[HISS] MnGaGe [P4/nmm], -3.6% biaxial strain in the (100) plane: calculated electronic band gap = 0.00 eV
[rSCAN] Nb3CrC4 [Pm-3m]: magnetic moment per atom = 0.29 μ_B/atom
[DFT-r2SCAN] L12 Pt3Ge [Pm-3m]: lowest q = 0 optical phonon frequency ν_opt (minus sign if imaginary) = 24.71 cm⁻¹
[DFT-HSE06] Cs2ZnF5 [P4/mmm]: atomic volume = 21.9 Å³/atom